Simulation summary

Task: estimate the r²SCAN result for an extra Mo atom in amorphous Zr2Al2O7 (charge +3, mean over cells) (remark: a learned potential made the glass).
Answer: Bader charge of molybdenum (Mo) at the beginning of the diffusion hop 1.95 e, net magnetic moment (spin) before the hop 3 Bohr magnetons, d_min(Mo–X), X = any atom, migration initial state 2.02 Å and strain energy of the amorphous host at the initial state of the hop 6.21 eV

Task: estimate the optB88-vdW//PBE0-D3(BJ) result for the gas-phase reaction Al(hfac)I2 → AlI2 + hfac (hfac: hexafluoroacetylacetonate) (remark: not checked against measurements).
Answer: molar enthalpy of reaction at 298 K 523.1 kJ/mol

Q: What does transition-state theory on optB88-vdW//r2SCAN+rVV10 give for bis(tert-butylimido)bis(dimethylamido)molybdenum adsorbed on a full inhibitor layer of bis(dimethylamino)dimethylsilane (bound by SiMe2(NMe2)2 + H* → SiC4H12N* + C2H7N; 2.1 per nm²), less one molecule per cell, on amorphous SiO2 surface with an OH density of 4.1 nm⁻² (surface cell area 1.45 nm², p = 10 Pa) (remark: not checked against measurements; one patch of a glass that a learned potential made; the reference layer relaxed to a lower form; the slab has a lower form; with estimated vibrations)?
A: The base-10 logarithm of the equilibrium fractional coverage of the intact adsorbate at 250 °C, without reactions is -4.5.

Task: estimate the r²SCAN result for Sn migration by the vacancy mechanism in Ti5Si3 (P63/mcm) (on Ti's site, paired with a vacancy of Ti).
Answer: Sn magnetic moment at the saddle point 0.0 Bohr magnetons, V_rel (saddle point) 7.6 Å³, shortest Sn-Si interatomic distance at the saddle point 2.62 Å and shortest Sn-Ti interatomic distance at the saddle point 2.76 Å